Task: estimate the RPBE on rescaled r2SCAN geometries result for a free-standing 3.92 nm thick (0001) film of trigonal tantalum heminitride [P3̄m1, no. 164] (24 atomic planes, both surfaces ending in Ta 1.26 Å above the adjacent N plane as cut) (remark: this method missed its lab check on elements' work functions).
Answer: work function 4.74 eV

Q: What does PBEsol ΔSCF on r2SCAN geometries give for a pair made of substitutional magnesium on the silicon site and substitutional oxygen on the carbon site in 4H-carborundum (4H polytype, charge 0, on the Si site with 4 C at 1.88 to 1.89 Å and the C site with 4 Si at 1.88 to 1.90 Å, atom: Mg with 3 C at 2.06 to 2.07 Å and 1 O at 2.12 Å, part of the defect) (remark: such values missed their lab check, which had only other elements; the frozen core may make Mg's shifts 10 to 20% too large)?
A: The Mg 2p core-level binding energy shift relative to substitutional Mg on the Si site in charge state -2 is 1.66 eV.

Task: estimate the rev-vdW-DF2 result for solid Bi(C8H18PS2)3 (C8H18PS2 has SMILES CC(C)CP(=S)([S-])CC(C)C) (P21/c molecular crystal with 4 formula units in the primitive unit cell).
Answer: calculated density 1.550 g cm⁻³ and unique-axis lattice constant 10.758 Å

Task: estimate the r2SCAN+rVV10 result for a surface N atom (bonded to 3 Ga, and to Si of the adsorbate; 0.1 Å above the adsorbate-free surface's top heavy atom; one of 2 alike) beside reacted Si2Cl6 (split into Cl4Si2 (on Ga and N) and 2 × Cl (on Ga)) on clean (101̄0)-oriented GaN surface (surface coverage 1.01 nm⁻²) (remark: other products may be lower).
Answer: shortest N–Ga bond length 1.99 Å, maximum N–Ga bond length 2.06 Å and surface–adsorbate N–Si bond length 1.73 Å

Q: What does binary-encounter-Bethe (BEB) theory on G0W0 levels//ωB97X-D3(BJ) give for gaseous La(NCO)3 (name: tris(isocyanato)lanthanum) (remark: not checked against measurements)?
A: The σ_ion (total, electron impact, 12 eV) is 0.558 Å², the σ_ion (total, electron impact, 15 eV) is 2.06 Å², the σ_ion (total, electron impact, 20 eV) is 5.83 Å², the σ_ion (total, electron impact, 30 eV) is 11.5 Å², the σ_ion (total, electron impact, 50 eV) is 17.1 Å² and the σ_ion (total, electron impact, 70 eV) is 18.9 Å².

Q: What does harmonic transition-state theory on optB88-vdW//rev-vdW-DF2 give for the dissociation of adsorbed CH₃CH(CH₃)OH into adsorbed CH₃C(CH₃)OH and H on Rh(111) with 1.9 preadsorbed Cp ligands per nm² (slab area 1.57 × 10⁻¹⁴ cm² per cell) (remark: the same calculation in rev-vdW-DF2 missed its lab check on clean surfaces' barriers; may be too fast, as any rise to the separated fragments isn't counted)?
A: The log10 of the forward rate coefficient in s⁻¹ at 200 °C is 5.4, the log10 of the forward rate coefficient in s⁻¹ at 300 °C is 6.8 and the log10 of the forward rate coefficient in s⁻¹ at 400 °C is 7.7.

Task: estimate the ωB97M(2) with measured sublimation enthalpies and rev-vdW-DF2's formation energy of the solid result for the reaction Ni(tmeda)Cl2(g) + 3 Al(CH3)3(g) → NiAl(s) + 2 Al(CH3)2Cl(g) + tmeda(g) + 5 CH3(g) (tmeda: tetramethylethylenediamine) (remark: the same calculation in ωB97M-V missed its lab check).
Answer: reaction enthalpy ΔH at T = 298 K 6.50 eV

Q: What does HSE06 at r2SCAN's lattice give for Si on Zr's site next to a vacancy of Zr in monoclinic ZrO2 [P21/c] (charge -4, C1 symmetry, local vibrational mode: the highest of 3, mainly a stretch of O-Si) (remark: its lab check passed, but had no case like this)?
A: The harmonic vibrational frequency is 1086 1/cm.

Q: What does DFT (r2SCAN) give for Al on Y's site next to Zr on Y's site in cubic Y2O3 [Ia-3] (charge -1, on the Y site with 6 O at 2.25 to 2.33 Å) (remark: such values missed their lab check, which had only other elements)?
A: The Y 3d binding energy shift relative to defect-free bulk in the initial-state approximation (single atom 3.1 Å from the defect centre) is -0.30 eV, the Y 3d binding energy shift relative to defect-free bulk in the initial-state approximation (single atom 3.4 Å from the defect centre) is -0.36 eV, the Y 3d binding energy shift relative to defect-free bulk in the initial-state approximation (single atom 3.8 Å from the defect centre) is -0.21 eV, the Y 3d binding energy shift relative to defect-free bulk in the initial-state approximation (single atom 4.3 Å from the defect centre) is -0.40 eV, the Y 3d binding energy shift from the defect-free crystal in the initial-state approximation, for one atom 4.5 Å from the defect centre (lower value of 2 site types at this distance) is -0.52 eV and the initial-state Y 3d core-level binding energy shift relative to the pristine crystal for an atom 4.5 Å from the defect center (higher value of 2 inequivalent site types at that distance) is -0.42 eV.

Task: estimate the harmonic transition-state theory on rev-vdW-DF2 result for *MoO₂Cl₂ → *MoOCl₂ + *O on Mo(321) predosed with aluminum to 5.4 atoms nm⁻² (slab area 1.11 × 10⁻¹⁴ cm² per cell) (remark: this method missed its lab check on clean surfaces' barriers; it may split as it lands; may be too fast, as any rise to the separated fragments isn't counted).
Answer: log10 of the forward rate coefficient in s⁻¹ at 200 °C 8.5, log10 of the forward rate coefficient in s⁻¹ at 300 °C 9.3 and log10 of the forward rate coefficient in s⁻¹ at 400 °C 9.9

Q: What does DFT (r2SCAN) give for a Zn atom (bonded to 4 O; 3.72 Å from the defect) at an O vacancy holding two H (charge +2; as one H on metal and a hydroxyl; the missing O was bonded to 3 In and 1 Zn; nearest metals Zn at 1.8 Å, In at 2.2 Å, In at 2.3 Å, In at 2.8 Å and In at 3.0 Å) in amorphous In-Zn oxide (In:Zn = 1:1) (remark: not checked against measurements; a learned potential made the glass; without the cell's charged background, about 0.2 eV higher per unit of positive charge; with the core hole its sign may differ)?
A: The initial-state Zn 1s binding energy relative to the average for zinc in the defect-free film is 0.19 eV and the initial-state Zn 1s core-level binding energy shift relative to the same atom in the defect-free structure is 0.33 eV.

Task: estimate the ωB97M-V/C-PCM//B3LYP-D4 with no outer waters and a literature proton hydration energy result for the aqueous half-reaction [CuF4(H2O)2]⁻ + e⁻ ⇌ [CuF4]²⁻ + 2 H2O (remark: the same calculation in ωB97M-V/SMD missed its lab check).
Answer: standard potential E° vs. SHE 2.31 V

Task: estimate the r2SCAN-D4/SMD//B3LYP-D4 result for the aqueous Al(OH)₂(H₂O)-NHAl(OH)₂(H₂O) + HCl reaction (Al–N cleavage, AlN cluster model) (extra explicit H2O: 3, etchant: 1 mol/L, preassociated, pathway: direct, no adduct) (remark: this method missed its lab check; includes the metal's uptake of water; the metal may hold too few waters; forms with a further bridge, which can be much lower, were left out).
Answer: complexation free energy at 25 °C (reactant complex minus separated reactants) -42.7 kJ/mol, relative free energy of the TS (Al-Cl formation and Al-N cleavage, separated reactants = 0, 25 °C) 15.9 kJ/mol and Gibbs energy ΔG of the post-reactive complex relative to the reactants at infinite separation (25 °C) -80.1 kJ/mol

Task: estimate the DFT (r2SCAN) result for an O atom (bonded to 3 Ga; 2.60 Å from the defect) at interstitial H (charge -1; as a hydroxyl; nearest metals Ga at 2.3 Å, In at 2.6 Å, In at 2.7 Å, Ga at 2.7 Å and Ga at 2.7 Å) in amorphous oxide of In and Ga in the atomic ratio 1:1 (remark: not checked against measurements; a learned potential made the glass; metals trap two of the electrons, and in HSE06 such forms are almost never as stable as charge +1; includes a lasting rearrangement of the glass; without the cell's charged background, about 0.2 eV higher per unit of positive charge; with the core hole its sign may differ).
Answer: initial-state O 1s binding energy relative to the average for oxygen in the defect-free film -0.66 eV and initial-state O 1s core-level binding energy shift relative to the same atom in the defect-free structure -0.17 eV

Q: What does LAK on r2SCAN geometries give for heavily germanium-doped AlP (F-43m, 1.5×10²¹ dopant atoms/cm³ on 6.25% of the aluminum sites) (without spin-orbit coupling, periodic arrangement of neutral dopant atoms, undoped bulk r2SCAN cell dimensions) (remark: not checked against measurements; its carriers are neither clearly free nor bound)?
A: The VBM energy of the doped crystal relative to the pristine VBM, after alignment at the host cores is -0.041 eV, the spectral weight PKm(k) of the valence band edge state is 99 %, the percentage contribution of germanium to the valence band maximum (VBM) is 1.1 %, the spin splitting at the top of the valence band (E_minority − E_majority) is 0.020 eV, the CBM shift upon doping, with host-core alignment is -0.054 eV and the fraction of spectral weight preserved at the conduction band edge is 99 %.

Q: What does DFT (r2SCAN) give for V on Ti's site in amorphous Ti38B25N37 (mean over sites) (remark: a learned potential made the glass)?
A: The Bader charge on the V atom is 1.39 e, the Bader volume of V is 9.5 Å3, the magnetic moment on V is 0.8 μB and the nearest-neighbour distance from V is 2.00 Å.

Q: What does r2SCAN + T-matrix and Boltzmann transport give for substitutional chromium on the aluminum site in α-aluminium oxide (orientation-averaged, defect charge -1, spin moment 4 μB, concentration 1·10²⁰ cm⁻³, neglecting scattering by free electrons and holes) (remark: this method missed its lab check on dopants that give free carriers; the defect's scattering is probably a little low; leaves out scattering by the defect's spin or reorientation)?
A: The κL (300 K, boundary MFP 20 nm) is 11.1 W m-1 K-1, the κL (300 K, boundary MFP 100 nm) is 16.9 W m-1 K-1 and the κL (300 K, boundary MFP 1000 nm) is 23.9 W m-1 K-1.

Q: What does rev-vdW-DF2 on r2SCAN+rVV10 geometries give for one Pb atom on free-standing monolayer 1H-MoTe2 with one Mo vacancy (remark: not checked against measurements; a trap on the path costs more to leave; leaving the opening costs more)?
A: The out-of-plane migration barrier through the layer from the landing site is 1.10 eV.

Task: estimate the RPBE//rev-vdW-DF2 result for the reaction Ru(EtCp)2* → Ru(cyclo[C(CH2CH3)CCHCHCH])(EtCp)* + H* on Ru(10-15) precovered with 5.9 NH per nm² (slab area 1.69 × 10⁻¹⁴ cm² per cell) (remark: the layer rearranges into a higher form than its reference, and a lower one may exist; an adsorbate's ring lies on the surface, and has nearly left its metal; an adsorbed state may be short-lived; the search may have missed a lower arrangement of the layer; the barrier may be too low, as DFT didn't follow the whole path; the reactant is unbound in this method, so this means little).
Answer: activation barrier relative to the adsorbed reactant 0.69 eV

Q: What does DFT (r2SCAN) give for dissolved Ag in hexagonal vanadium mononitride [P6̄m2, no. 187] (rich limits from the elemental reference phases or the onset of spontaneous vacancy formation, neglecting secondary compound phases) (remark: this method missed its lab check; this route is in doubt)?
A: The equilibrium activation energy Q for diffusion via V vacancies in the V-rich limit, measured from its lowest-energy site is 6.80 eV, the activation energy for N-vacancy-mediated diffusion at equilibrium under V-rich conditions, referenced to the most stable site is 5.98 eV, the activation energy for V-vacancy-mediated diffusion at equilibrium under N-rich conditions, referenced to the most stable site is 4.09 eV and the Q (V_N mechanism, equilibrium, N-rich, from the most stable site) is 14.11 eV.

Task: estimate the HSE06-D3(BJ)//r2SCAN+rVV10 result for the etch step (*Si)3SiCl + Br2(g) → (*Si)2SiBrCl + *SiBr (Br2 breaking the Si-Si back bond) on Si(111) capped by a monolayer of Cl, one on each topmost Si (periodic surface cell, 1.15 nm² in area) (remark: not checked against measurements; a ligand bridges two atoms, which the equation doesn't show; other bonds change too).
Answer: reaction energy relative to the separated reactants 2.67 eV

Q: What does transition-state theory with Eckart tunneling on r2SCAN-D4//ωB97X-D3(BJ) give for the gas-phase proton-transfer reaction NbF₅ + HBr → NbBrF₄ + HF (remark: the same calculation in ωB97M-V missed its lab check on rates)?
A: The common logarithm of the high-pressure limiting rate coefficient in cm³ molecule⁻¹ s⁻¹ at 100 °C is -16.1, the common logarithm of the high-pressure limiting rate coefficient in cm³ molecule⁻¹ s⁻¹ at 200 °C is -15.4, the common logarithm of the high-pressure limiting rate coefficient in cm³ molecule⁻¹ s⁻¹ at 300 °C is -14.9 and the common logarithm of the high-pressure limiting rate coefficient in cm³ molecule⁻¹ s⁻¹ at 400 °C is -14.6.

Task: estimate the DFT (r2SCAN) result for F trapped at a vacancy of Nb in tetragonal Nb₄N₃ [I4/mmm, no. 139] (energetically preferred Nb site, 5 Nb and 12 N in the coordination shell of F).
Answer: smallest ħω of the three localized F modes in a rigid host lattice 27 meV, energy quantum of the second-highest of the three localised fluorine vibrations with the host held fixed 28 meV and ħω_max of the three F modes (fixed host) 28 meV

Q: What does DFT (r2SCAN) give for a regular Si-Si bond with added H and OH near the interface of SiO2 on Si0.5Ge0.5(001) strained to Si (in the Si₀.₅Ge₀.₅, 1.6 Å away from interface 1) (remark: one site in one model; a lower structure may be missing; its depth differs with its charge; not checked against measurements)?
A: The binding energy (positive if bound) relative to a free H atom and a free OH radical (charge 0 before and after) is 5.62 eV, the binding energy (positive if bound) relative to a free H atom and a free OH radical (Fermi level at the VBM of Si0.5Ge0.5) is 5.62 eV, the binding energy (positive if bound) relative to a free H atom and a free OH radical (Fermi level at mid-gap of Si0.5Ge0.5) is 5.62 eV and the binding energy (positive if bound) relative to a free H atom and a free OH radical (Fermi level at the CBM of Si0.5Ge0.5) is 5.62 eV.

Task: estimate the DFT (r2SCAN) result for Rh on Ti's site in TiC [Fm-3m] (rich limits set by the pure elements or spontaneous vacancies, ignoring other compounds) (remark: not checked against measurements).
Answer: Rh impurity formation energy in the Ti-rich limit, referenced to bulk Rh 2.57 eV and Rh impurity formation energy in the C-rich limit, referenced to bulk Rh 1.77 eV

Q: What does r2SCAN molecular dynamics give for the recoil ejection of P from the surface of bare (110)-oriented InP surface (P atom held by 3 P-In bonds to the surface, 0.01 Å below the outermost atom, recoil direction 50° from the outward normal with random open azimuth, 1.47 nm² cell, 0 K) (remark: not checked against measurements; it probably has to squeeze past another atom)?
A: The recoil energy at the ejection threshold is 6.79 eV and the recoil-threshold to frozen-atom-removal energy ratio is 1.25.

Q: What does r2SCAN ΔSCF on r2SCAN+rVV10 geometries give for a surface Hf atom (bonded to 5 O and F, and to F of the adsorbate; 3.3 Å below the adsorbate-free surface's top heavy atom) beside intact adsorbed SiF4 on a-HfO₂ (6.7 F/nm²) (surface coverage 0.84 nm⁻²) (remark: its lab check passed, but had no case like this; one small patch, and a learned potential made the glass; the surface is metastable, as it has a lower form; its calibration, in a metal, may not carry over; a bond of the surface opens; less sure for a transition metal in a compound)?
A: The BE(Hf 4f7/2) relative to E_vac of the surface prior to adsorption (single-line experimental calibration) is 22.53 eV.

Task: estimate the r2SCAN+rVV10 result for the band of the bend of CH bonded to two C and Hf (the 6th highest in wavenumber of 6 such; 6 modes per cell) at the reacting site after the step O-H* + HfCp2Me2 → O-Hf(C5H5)2Me* + CH4 on OH-terminated α-cristobalite SiO₂(101) with 4.9 single Si-OH groups per nm² (computational cell 1.6 nm² in area) (remark: such values missed their lab check in r2SCAN+rVV10; the product may have lower forms).
Answer: intensity-weighted mean harmonic frequency 823 1/cm and harmonic frequency ω of the deuterated analog (D for H) 634 1/cm

Q: What does LAK on r2SCAN geometries give for an O atom (bonded to 2 Ga and 2 Zn; to 2 Ga and 1 Zn without the defect; 2.91 Å from the defect) at interstitial H (charge -1; as H on metal; nearest metals Ga at 1.7 Å, Zn at 1.7 Å, Ga at 3.0 Å, Ga at 3.1 Å and Ga at 3.2 Å) in amorphous oxide of Ga and Zn in the atomic ratio 5:1 (remark: such values missed their lab check; a learned potential made the glass; usually not the lowest form at this charge; includes a lasting rearrangement of the glass)?
A: The ¹⁷O NMR quadrupolar coupling parameter C_Q is -3.43 MHz.

Q: What does DFT (r2SCAN) give for a free-standing 0.45 nm diameter [2-1-10] nanowire of hexagonal rhenium [P6₃/mmc, no. 194] (3 atoms per period) (remark: magnetic here, unlike the bulk, perhaps spuriously)?
A: The average relaxation-induced bond strain with respect to the ideal as-cut geometry is -6.5 % and the largest center-to-center distance between atoms across the nanowire is 2.4 Å.

Task: estimate the hybrid DFT (HSE06) result for an O vacancy with added N near the interface of amorphous HfO2 on amorphous InGa3Zn2O8 (1.0 Å into the amorphous HfO2 from interface 1) (remark: one site in one model; the defect moves or rebonds away from this site; includes a wider rearrangement of the stack; this method missed its lab check).
Answer: +5/+4 trap level above the valence band edge of amorphous InGa₃Zn₂O₈ 2.11 eV and +4/-1 trap level above the valence band edge of amorphous InGa₃Zn₂O₈ 2.51 eV

Q: What does DFT (r2SCAN) give for an O atom (bonded to 4 Zn; 3.11 Å from the defect) at interstitial H (charge -1; as a hydroxyl; nearest metals Zn at 2.4 Å, Zn at 2.4 Å, Zn at 2.5 Å, Ga at 2.6 Å and Zn at 2.8 Å) in amorphous oxide of Ga and Zn in the atomic ratio 1:5 (remark: not checked against measurements; a learned potential made the glass; metals trap two of the electrons, and in HSE06 such forms are almost never as stable as charge +1; without the cell's charged background, about 0.2 eV higher per unit of positive charge; with the core hole its sign may differ)?
A: The initial-state O 1s binding energy relative to the average for oxygen in the defect-free film is 0.13 eV and the initial-state O 1s core-level binding energy shift relative to the same atom in the defect-free structure is 0.09 eV.